Computed values

r²SCAN+rVV10 predicts that RbAsCl₆ (#148) has an E_f of -1.11 eV per atom. r²SCAN predicts that NaSnN (P63mc) has a calculated density of 4.95 g/cm³, an energy above the lowest-energy combination of other phases of 1 meV/atom and an E_coh per atom of 3.22 eV per atom. PBE gives ScZnSi (#194) a calculated density of 4.59 g/cm³, an energy above the lowest-energy combination of other phases of 30 meV/atom, an E_coh per atom of 3.79 eV per atom and a D(E_F) of 0.41 per eV per atom. r²SCAN gives WReAl (P4/nmm) a direction-averaged CLTE at 300 K (full QHA with r2SCAN) of 5.7 ppm/°C and a degree of cancellation of the positive thermal expansivity contribution by negative-γ phonon modes at T = 300 K (r2SCAN meta-GGA) of 0.0 %.